| Compound | Space group | Functional | Computed band-gap energy [eV] |
|---|---|---|---|
| BaPdF6 | Fm-3m | r2SCAN meta-GGA | 2.70 |